Computed values

Q: What does r2SCAN give for α-AlF3 (R-3c) (remark: without LO-TO splitting)?
A: The highest zone-center phonon is 700 cm⁻¹.